Simulation summary

formula	system	theory	remark	stable charge across the gap of amorphous InGa3Zn2O8 [e]
near-interface oxygen vacancy in a-HfO$_2$/a-InGa$_3$Zn$_2$O$_8$	4.2 Å deep in the a-HfO$_2$ layer measured from interface 2, bonded to 3 Hf	HISS	one site in one model; shallow levels aren't counted; a lower structure may be missing	2
substitutional Ti on an Ga site near the amorphous Al$_2$O$_3$/amorphous InGa$_3$Zn$_2$O$_8$ interface	within non-crystalline InGa$_3$Zn$_2$O$_8$, 2.2 Å from interface no. 1	TASK	one site in one model; shallow levels aren't counted	1